Simulation summary

According to HSE06, a P_Hf center in baddeleyite-type hafnium(IV) oxide (net spin 0 μB at charge +1 and 1 μB at charge 0, in a metastable form at charge 0) (remark: one charge is never the lowest (negative U); such energies were too low in their lab check) has a vertical photoionization energy (electron release from charge 0) of 1.84 eV.